First-principles data

a t-Hf0.5Zr0.5O2 (100) slab in vacuum (P42/nmc, 8 cation layers) (orientation given in the axes of a 3.6 × 3.6 × 5.2 Å cell, Hf planes alternating with Zr planes, 5 H2O per surface, in-plane cell area 37 Å²) was studied in r2SCAN+rVV10 (remark: not checked against measurements; some molecules are loosely bound and turn easily; sensitive to the arrangement of H), where its relative change in interlayer spacing from the bulk value for cation layers 7 and 8 (layer 1 at the face with the higher vacuum level) equals -17.0 %.

Within r2SCAN+rVV10, an M-phase (P21/c) HfO2 (-101) film with 8 layers of metal ions and vacuum on both sides (H2O adsorbed on both faces, 3 per 35 Å² on each) (remark: not checked against measurements; sensitive to the arrangement of H) is found to have a relative change in interlayer spacing from the bulk value for cation layers 7 and 8 (layer 1 at the face with the higher vacuum level) of 3.5 %.